Computed values

## bare Cu(111), reaction HfI4 → HfI3* + I* at a full inhibitor layer of acetylacetone (enol) (bound by Hacac → C5H7O2* + ½ H2; 2.7 per nm²), 1.48 nm² cell, gas at 10 Pa
transition-state theory on rev-vdW-DF2//r2SCAN+rVV10 results
remark: not checked against measurements; from a constrained structure, not a true saddle; the inhibitors move aside, over an unknown barrier; the rate leaves out the wait in a deeper state, so may be far too fast; the top may be a constrained point on the way into the layer; with estimated vibrations
log10 of the net rate per site in s⁻¹, ignoring competing reactions (150 °C): -1.7
log10 of the net rate per site in s⁻¹, ignoring competing reactions (250 °C): -1.8
log10 of the net rate per site in s⁻¹, ignoring competing reactions (350 °C): -1.8

## amorphous HfO₂ surface with an OH density of 6.7 nm⁻², reaction O-[C5H13O2Si]* + Hf(NEtMe)4 → O-Hf(NEtMe)3* + [C5H13O2Si]NEtMe* (Hf(NEtMe)4 = tetrakis(ethylmethylamido)hafnium) at a full inhibitor layer of trimethoxy(propyl)silane (bound by Si(nPr)(OMe)3 + H* → SiC5H13O2* + CH4O; 2.5 per nm²), less one molecule per cell,, 1.19 nm² cell, gas at 10 Pa
transition-state theory on HSE06-D3(BJ)//r2SCAN+rVV10 results
remark: not checked against measurements; a by-product's leaving isn't counted; an unconfirmed saddle; crowded by its periodic images; one patch of a glass that a learned potential made; other bonds change too; the product can fall back, so it assumes a further step that takes 1 s; with estimated vibrations
log10 of the net rate per site in s⁻¹, ignoring competing reactions (150 °C): -17.5
log10 of the net rate per site in s⁻¹, ignoring competing reactions (250 °C): -17.7
log10 of the net rate per site in s⁻¹, ignoring competing reactions (350 °C): -18.1

## amorphous Si₃N₄ surface with 4.3 NH₂ nm⁻² and 4.3 NH nm⁻², reaction N-[C4H8O]* + Hf(OtBu)4 → N-Hf(OtBu)3* + [C4H8O]OtBu* (Hf(OtBu)4 = tetrakis(tert-butoxo)hafnium) at a full inhibitor layer of butanal (bound by butanal → C4H8O*; 0.9 per nm²), 1.16 nm² cell, gas at 10 Pa
transition-state theory on ωB97M-V//r2SCAN+rVV10 results
remark: not checked against measurements; a higher saddle may lie on the way; an unconfirmed saddle; crowded by its periodic images; its edge-sharing tetrahedra may be unusually reactive; one patch of a glass that a learned potential made; the product can fall back, so it assumes a further step that takes 1 s; the slab has a lower form; with estimated vibrations
log10 of the net rate per site in s⁻¹, ignoring competing reactions (150 °C): -21.5
log10 of the net rate per site in s⁻¹, ignoring competing reactions (250 °C): -18.2
log10 of the net rate per site in s⁻¹, ignoring competing reactions (350 °C): -18.4

## bare Ru(0001), reaction Hf(MeCp)2Me(OMe) → C14H19HfO* + H* (by C-H scission; Hf(MeCp)2Me(OMe) = methoxo(methyl)bis(methylcyclopentadienyl)hafnium) at a full inhibitor layer of butanethiol (bound by BuSH → C4H9S* + ½ H2; 5.7 per nm²), less one molecule per cell,, 1.57 nm² cell, gas at 10 Pa
transition-state theory on optB88-vdW//r2SCAN+rVV10 results
remark: not checked against measurements; an unconfirmed saddle; assumes that the H is carried off; with estimated vibrations
log10 of the net rate per site in s⁻¹, ignoring competing reactions (150 °C): -16.2
log10 of the net rate per site in s⁻¹, ignoring competing reactions (250 °C): -14.0
log10 of the net rate per site in s⁻¹, ignoring competing reactions (350 °C): -12.4

## amorphous SiO₂ dried to 1.4 free OH per nm², with strained Si atoms exposed, reaction Ge2H6 → Ge2H5* + H* (with the H going to the surface's O, opening one of the surface's Si-O bonds), 1.45 nm² cell, gas at 10 Pa
transition-state theory on rev-vdW-DF2//r2SCAN+rVV10 results
remark: this method missed its lab check on sticking probabilities; one patch of a glass that a learned potential made; the slab has a lower form
log10 of the net rate per site in s⁻¹, ignoring competing reactions (150 °C): -8.6
log10 of the net rate per site in s⁻¹, ignoring competing reactions (250 °C): -6.8
log10 of the net rate per site in s⁻¹, ignoring competing reactions (350 °C): -5.6
log10 of the net rate per site in s⁻¹, ignoring competing reactions (450 °C): -5.1

## clean (110) surface of tungsten, reaction Hf(NMe2)4 → C8H23HfN4* + H* (by C-H scission; Hf(NMe2)4 = tetrakis(dimethylamido)hafnium) at a full inhibitor layer of methanethiol (bound by MeSH → CH3S* + ½ H2; 8.1 per nm²), 1.48 nm² cell, gas at 10 Pa
transition-state theory on optB88-vdW//r2SCAN+rVV10 results
remark: not checked against measurements; a product has no bond to the surface, and might desorb; with estimated vibrations
log10 of the net rate per site in s⁻¹, ignoring competing reactions (150 °C): -39.2
log10 of the net rate per site in s⁻¹, ignoring competing reactions (250 °C): -33.1
log10 of the net rate per site in s⁻¹, ignoring competing reactions (350 °C): -28.8

## clean (100)-oriented TiN surface, reaction [C2H3O2]* + MoOF4 → F* + [C2H3O2]MoOF3* at a full inhibitor layer of acetic acid (bound by AcOH → C2H3O2* + ½ H2; 5.6 per nm²), 1.78 nm² cell, gas at 10 Pa
transition-state theory on rev-vdW-DF2//r2SCAN+rVV10 results
remark: not checked against measurements; each molecule is taken to wait as the bound ion; its electronic state is in doubt; the adsorbed precursor is ionized, so this holds only at about one per cell; the product can fall back, so it assumes a further step that takes 1 s; with estimated vibrations
log10 of the net rate per site in s⁻¹, ignoring competing reactions (250 °C): -6.7
log10 of the net rate per site in s⁻¹, ignoring competing reactions (400 °C): -8.4
log10 of the net rate per site in s⁻¹, ignoring competing reactions (550 °C): -9.4

## clean (110) surface of molybdenum, reaction [C5H7O2]* + Mo(PhEt)2 → [C5H7O2]Mo(PhEt)* + PhEt (Mo(PhEt)2 = bis(ethylbenzene)molybdenum) at a full inhibitor layer of acetylacetone (enol) (bound by Hacac → C5H7O2* + ½ H2; 3.3 per nm²), 1.54 nm² cell, gas at 10 Pa
transition-state theory on optB88-vdW//r2SCAN+rVV10 results
remark: not checked against measurements; from a constrained structure, not a true saddle; the true top may be higher; with estimated vibrations
log10 of the net rate per site in s⁻¹, ignoring competing reactions (150 °C): -14.8
log10 of the net rate per site in s⁻¹, ignoring competing reactions (250 °C): -11.7
log10 of the net rate per site in s⁻¹, ignoring competing reactions (350 °C): -9.6

## amorphous Al2O3 with 7.2 OH per nm², reaction [C2H3O2]* + Mo(cht)(CO)3 → [C2H3O2]Mo(cht)(CO)2* + CO (Mo(cht)(CO)3 = tricarbonyl(cycloheptatriene)molybdenum) at a full inhibitor layer of acetic acid (bound by AcOH + OH* → C2H3O2* + H2O; 5.4 per nm²), 1.11 nm² cell, gas at 10 Pa
transition-state theory on optB88-vdW//r2SCAN+rVV10 results
remark: not checked against measurements; an unconfirmed saddle; one patch of a glass that a learned potential made; the reference layer relaxed to a lower form; the slab has a lower form; with estimated vibrations
log10 of the net rate per site in s⁻¹, ignoring competing reactions (150 °C): -11.1
log10 of the net rate per site in s⁻¹, ignoring competing reactions (250 °C): -9.1
log10 of the net rate per site in s⁻¹, ignoring competing reactions (350 °C): -7.7

## amorphous Ta₂O₅ surface with an OH density of 4.7 nm⁻², reaction Hf(NMe2)4 → HfC8H24N4(H2)* (in which the surface's O-H bond parts, with what it took from the surface in brackets; Hf(NMe2)4 = tetrakis(dimethylamido)hafnium) at a full inhibitor layer of bis(dimethylamino)dimethylsilane (bound by SiMe2(NMe2)2 + H* → SiC4H12N* + C2H7N; 3.1 per nm²), less one molecule per cell,, 1.27 nm² cell, gas at 10 Pa
transition-state theory on optB88-vdW//r2SCAN+rVV10 results
remark: not checked against measurements; a lower path may exist; from a constrained structure, not a true saddle; one patch of a glass that a learned potential made; the slab has a lower form; with estimated vibrations
log10 of the net rate per site in s⁻¹, ignoring competing reactions (150 °C): -5.7
log10 of the net rate per site in s⁻¹, ignoring competing reactions (250 °C): -5.9
log10 of the net rate per site in s⁻¹, ignoring competing reactions (350 °C): -6.6

## Cu2O(100) with 5.6 bridging OH per nm² (a model of copper's native oxide), reaction O-H* + Mo(NtBu)2(NMe2)2 → O-Mo(NtBu)2(NMe2)* + HNMe2 (Mo(NtBu)2(NMe2)2 = bis(tert-butylimido)bis(dimethylamido)molybdenum), 1.43 nm² cell, gas at 10 Pa
transition-state theory on r2SCAN+rVV10 results
remark: this method missed its lab check on sticking probabilities
log10 of the net rate per site in s⁻¹, ignoring competing reactions (150 °C): 4.1
log10 of the net rate per site in s⁻¹, ignoring competing reactions (250 °C): 3.5
log10 of the net rate per site in s⁻¹, ignoring competing reactions (350 °C): 2.0
log10 of the net rate per site in s⁻¹, ignoring competing reactions (450 °C): 0.9

## 2×1-reconstructed Si(100) with both atoms of each dimer terminated by one Cl apiece, reaction Mo(CO)6 → Mo(CO)5* + CO, 1.18 nm² cell, gas at 10 Pa
transition-state theory on HSE06-D3(BJ)//r2SCAN+rVV10 results
remark: r2SCAN+rVV10 missed its lab check on sticking probabilities
log10 of the net rate per site in s⁻¹, ignoring competing reactions (150 °C): -13.1
log10 of the net rate per site in s⁻¹, ignoring competing reactions (250 °C): -10.4
log10 of the net rate per site in s⁻¹, ignoring competing reactions (350 °C): -8.6
log10 of the net rate per site in s⁻¹, ignoring competing reactions (450 °C): -7.2